Calculated properties

According to GGA-PBE, Sr2OCl2 (Cmmm) (at 1.5 GPa) (remark: doubtful) has a directional harmonic mean hole mass ⟨1/m_h*⟩⁻¹ of 2.119 mₑ.

According to r2SCAN+D3(BJ), Bi3As5O12 (P1) (remark: doubtful) has a directional harmonic mean hole mass ⟨1/m_h*⟩⁻¹ of 3.140 mₑ.